First-principles data

formula, symmetry, case, theory, density of states within about 0.4 eV of the Fermi energy [states/eV per atom]
Pt₄V, "I4/m, No. 87", -, DFT-r2SCAN, 1.097
SnZrS₂Se₂, "Cm, No. 8", -, rVV10, 0.266
Nb₃Ta₃Te₂, "R32, No. 155", superlattice with 1/1 periodicity, DFT-HSE06, 0.411
Cu₂SiGeAs₂S₂, "R3m, No. 160", superlattice with 2/2 periodicity, DFT-PBEsol, 0.092